DFT results

ordered Al0.5Ga1.5O3 (R3, #146) (under biaxial strain of +3% in the (0001) plane) was studied in GLLB-SC, where its effective mass of electrons equals 0.30 mₑ.
Au2ZnGeS4 (Pmn2_1, #31) was studied in SCAN, where its effective mass of electrons equals 0.41 mₑ.
Within DFT (r2SCAN), BaSrAg2O8 (P1) (remark: doubtful) is found to have an effective mass of electrons of 1.54 mₑ.
SrCdSSe (R3m, #160) was studied in SCAN+rVV10, where its effective mass of electrons equals 0.19 mₑ.
Within DFT (r2SCAN), HgGa4As4S (R3m, #160) (under biaxial strain of +2.4% in the (10-10) plane) (remark: doubtful: the gap is so narrow that the bands may be inverted) is found to have an effective mass of electrons of 0.03 mₑ.
Within HSE06+D3, LaClAt2 (R3m, #160) is found to have an effective mass of electrons of 0.69 mₑ.
C5H6IN3O2 (P2_12_12_1, #19) (under 2 GPa pressure) was studied in r2SCAN+D3(BJ), where its effective mass of electrons equals 3.69 mₑ.
Zn4O3S (I-42m, #121) was studied in DFT (PBEsol), where its effective mass of electrons equals 0.12 mₑ.
C18H12N4 (P-1, #2) (under 0.5 GPa pressure) was studied in rVV10, where its effective mass of electrons equals 1.12 mₑ.
Within r2SCAN+D3(BJ), S (P2_1/c, #14) is found to have an effective mass of electrons of 1.50 mₑ.
Within MS1, PoBiBr (P3m1, #156) (under uniaxial strain of +3% in the [11-20] direction) is found to have an effective mass of electrons of 0.14 mₑ.
Within DFT (PBEsol), MgBeGe2P4 (I-4, #82) (remark: doubtful) is found to have an effective mass of electrons of 0.40 mₑ.
Within mTASK, Lu3O4I (P4/mmm, #123) is found to have an effective mass of electrons of 0.72 mₑ.
Within r2SCAN+rVV10+SOC, Lu2Si2O7 (C2/m, #12) (+1.12% [001]/[010] shear strain) is found to have an effective mass of electrons of 0.48 mₑ.
RbCdCO3F (P-6m2, #187) was studied in PBEsol+D3(BJ), where its effective mass of electrons equals 0.40 mₑ.
C22H32Se4 (P-1, #2) was studied in rVV10 (remark: doubtful), where its effective mass of electrons equals 4.68 mₑ.